Task: estimate the DFT (PBEsol) result for a (010)-oriented monoclinic MnNaRb2O4 surface in #11 (5.9 Å film).
Answer: net moment 0.2 μB/atom

Task: estimate the r2SCAN meta-GGA result for a (100)-oriented monoclinic Cr2Sc2CSi2 surface in #12 (8.5 Å film).
Answer: net moment 0.7 μB/atom

Q: What does HSEsol give for rhombohedral CuZn3MnZr in #160?
A: The net moment is 0.3 μB/atom.

Q: What does CAM-B3LYP give for orthorhombic ordered MgMnTe1.5Se0.5 in #42 (remark: not the ground state)?
A: The net moment is 1.2 μB/atom.

Q: What does r2SCAN meta-GGA give for orthorhombic NiPt5 in #65?
A: The net moment is 0.4 μB/atom.

Q: What does r²SCAN+rVV10 give for a (001)-oriented monoclinic CuNi2 surface in #15 (8.1 Å film)?
A: The net moment is 0.5 μB/atom.

Q: What does DFT-LDA give for MnNiSn in P63/mmc?
A: The net moment is 1.2 μB/atom.

Q: What does DFT (PBEsol) give for a (100)-oriented orthorhombic NbTiO4 surface in #51 (3.9 Å film)?
A: The net moment is 0.2 μB/atom.

Task: estimate the optB88-vdW result for a slab model of the (110) surface of GaIrRuCr (about 10 Å thick) (remark: not the ground state).
Answer: net moment 0.5 μB/atom

Q: What does BLYP+SOC give for a (010)-oriented monoclinic ZnNiRh4 surface in #12 (3.9 Å film)?
A: The net moment is 0.3 μB/atom.

Q: What does r2SCAN meta-GGA give for a (001)-oriented orthorhombic InCo2Y surface in #51 (14.1 Å film)?
A: The net moment is 0.8 μB/atom.

Task: estimate the r2SCAN meta-GGA result for cubic Ga2IrCr in #225.
Answer: net moment 0.8 μB/atom

Task: estimate the HSE12s result for a (101)-oriented tetragonal Al4CoGd2Ge2 surface in #139 (8.0 Å film).
Answer: net moment 1.7 μB/atom

Task: estimate the r2SCAN meta-GGA result for a (11-20)-oriented rhombohedral ZnCo3 surface in #166 (6.3 Å film).
Answer: net moment 1.4 μB/atom

Q: What does r²SCAN+rVV10 give for monoclinic Co2BaO3 in #10?
A: The net moment is 0.4 μB/atom.

Q: What does DFT (PBEsol) give for a (10-10)-oriented hexagonal cobaltous oxide surface in #186 (9.3 Å film) (remark: not the ground state)?
A: The net moment is 1.0 μB/atom.

Q: What does M06-SX give for monoclinic RhRb3CsO4 in #8?
A: The net moment is 0.3 μB/atom.

Q: What does DFT (PBEsol) give for a (100)-oriented tetragonal FeRu3Sc4 surface in #139 (6.7 Å film) (remark: doubtful)?
A: The net moment is 0.3 μB/atom.

Task: estimate the PBEsol+SOC result for a (001)-oriented orthorhombic NiCo4 surface in #71 (6.1 Å film).
Answer: net moment 1.5 μB/atom

Q: What does HSE06 hybrid DFT give for the (100) surface of Fe5Ga in C2/m (10.4 Å film)?
A: The net moment is 2.4 μB/atom.

Task: estimate the r2SCAN meta-GGA result for the (10-10) surface of CePd2In in P63/mmc (8.0 Å film) (remark: doubtful: the cells may be in different spin or electronic states, so their differences needn't come from the stated change).
Answer: net moment 0.2 μB/atom

Q: What does HSE06 hybrid DFT give for tetragonal SnCoMg in #129?
A: The net moment is 0.6 μB/atom.

Q: What does HSE06 hybrid DFT give for a (110)-oriented tetragonal Al2FeSc surface in #123 (8.3 Å film)?
A: The net moment is 0.8 μB/atom.

Task: estimate the DFT (PBEsol) result for cubic terbium dodecaboride in #225.
Answer: net moment 0.4 μB/atom

Q: What does HSE06 hybrid DFT give for the (100) surface of CeCuOS in P4/nmm (3.8 Å film)?
A: The net moment is 0.2 μB/atom.

Task: estimate the DFT (PBEsol) result for Rh2O3(II)-type diiron trioxide in #60.
Answer: net moment 0.4 μB/atom
Experiment gives Fe2O3 (maghemite (γ)) a saturation moment per atom of 0.476 μB (0 K).

Task: estimate the HSE06 hybrid DFT result for a slab model of the (101) surface of HgTi (about 14 Å thick, with Pd for the outermost Hg) (remark: doubtful).
Answer: net moment 0.7 μB/atom

Task: estimate the r2SCAN meta-GGA result for tetragonal Ga2Ti2Y in #139.
Answer: net moment 0.4 μB/atom

Task: estimate the r2SCAN meta-GGA result for the (11-20) surface plane of rhombohedral rubidium hexafluororuthenate(V) in #166 (7.8 Å film).
Answer: net moment 0.4 μB/atom

Q: What does r2SCAN meta-GGA give for monoclinic GdO2 in #12?
A: The net moment is 2.3 μB/atom.

Q: What does DFT-LDA give for trigonal NiMnSe2 in #164 (remark: doubtful)?
A: The net moment is 0.8 μB/atom.

Q: What does HSE06 hybrid DFT give for a sheet of Mn2GeI6 in P-31m (2 layers) (remark: not the ground state)?
A: The net moment is 1.1 μB/atom.